{"compound": "short-circuited capacitor of tetragonal P4mm BaTiO3 (001) between a SrO-terminated SrRuO3(001) bottom electrode and an Ir(001) top electrode", "system": "17 cation planes thick, ending in TiO2, cubic perovskite SrRuO3 and fcc Ir strained to fit the film, abrupt single-domain model, polarized away from the top interface, reached by spontaneous reversal from the opposite polarity, planes counted from the interface that the polarization points away from", "method": "r2SCAN+rVV10", "remark": "not checked against measurements", "mean QTAIM charge of the cations in cation plane 13 [e]": 2.29, "mean QTAIM charge of the cations in cation plane 14 [e]": 1.56, "mean QTAIM charge of the cations in cation plane 15 [e]": 2.29, "mean QTAIM charge of the cations in cation plane 16 [e]": 1.56, "mean QTAIM charge of the cations in cation plane 17 [e]": 2.28}
{"compound": "MFM capacitor of tetragonal (P4mm) PbZr0.5Ti0.5O3 (001) with its Rh-terminated RhAl(001) top and bottom electrodes shorted", "system": "16 cation planes thick, ending in (Zr,Ti)O2 below and PbO above, ordered alloy, CsCl-type RhAl strained to fit the film, abrupt single-domain model, polarized toward the top interface, planes counted from the interface that the polarization points away from", "method": "r2SCAN+rVV10", "remark": "not checked against measurements; the electrode is strained by up to 5.2%", "mean QTAIM charge of the cations in cation plane 13 [e]": 2.46, "mean QTAIM charge of the cations in cation plane 14 [e]": 1.40, "mean QTAIM charge of the cations in cation plane 15 [e]": 2.46, "mean QTAIM charge of the cations in cation plane 16 [e]": 1.00}